Computed values

BeP2 (beryllium diphosphide) (I41/amd, tetragonal) by r2SCAN -> E_f -0.34 eV/atom
LiCu3Ti2O6 (C2/m, monoclinic), window: 50 180 by r2SCAN+U -> frequency of the most intense IR-active phonon from 50 to 180 cm⁻¹ 124 1/cm, maximum IR mode intensity (50–180 cm⁻¹) 42 km/mol per formula unit, volume-normalised total infrared band strength in the range 50–180 cm⁻¹ 0.46 km/mol per Å³, IR intensity ratio I_max(50–180 cm⁻¹)/I_total(full spectrum) 0.00 %, ω_max(Γ) without LO-TO splitting 740 1/cm
TeO3 (tellurium trioxide) (R-3c, rhombohedral) by r2SCAN -> crystallographic density D_x 6.32 g cm⁻³, energy relative to the most stable decomposition products -52 meV/atom, cohesive energy E_c 3.63 eV/atom; vs observed: density 5.07 g/cm³
B2 YRh (Pm-3m, cubic) by PBEsol -> ρ(300 K) for 8 nm × 8 nm wire 20.5 μΩ-cm
NaHoF4 (sodium holmium fluoride) (C2/m, monoclinic) by r2SCAN0 (remark: 4f levels left out) -> computed minimum direct energy gap 10.68 eV
Ga7GeAs3S4 (Pm, monoclinic) by r2SCAN+rVV10 -> E_f -0.55 eV/atom
ordered In0.5Al0.5As (R3m, rhombohedral) by HSE06 -> computed band gap 1.39 eV
B2AsP (102) (I-42d, tetragonal) by r2SCAN -> specific surface energy 1.83 J m-2
SmAl2C2 (P63/mmc) by r2SCAN, for the best-conducting or the mean polarisation -> energy of the lowest-lying plasmon mode for the most conducting or the mean polarization 0.45 eV
LaAl2AcO6 (Fm-3m, cubic), temperature: 300, grain: 20, mass of: Ac, mass: 144.0 by Boltzmann equation in PET-MAD, on a structure that the potential relaxed and DFT didn't, with Ac's mass set to 144 -> orientationally averaged lattice thermal conductivity κ_lat with boundary scattering in 20 nm grains and one element's mass modified (ML potential, BTE, T = 300 K) 5.89 W/(m K)
BiMgZnAlTe2 (01-14) (P3m1, trigonal) by r2SCAN+rVV10 -> specific surface energy 0.48 J m-2
Pd4Au5 (C2/m, monoclinic) by r2SCAN -> crystallographic density D_x 15.95 g cm⁻³, energy relative to the most stable decomposition products -1 meV/atom, cohesive energy E_c 3.83 eV/atom, DOS at E_F 0.30 per eV per atom